First-principles data

| Formula | Symmetry | Theory | Result | measured |
|---|---|---|---|---|
| rock-salt BaO | - | r2SCAN meta-GGA | heat of formation -2.8 eV atom⁻¹ | formation enthalpy = -133.4 kcal/mol (rock-salt, 298 K) |
| monoclinic O$_2$Zr | P2$_1$/c | PBE0 | calculated energy gap 6.1 eV | band gap = 5.83 eV (monoclinic, direct) |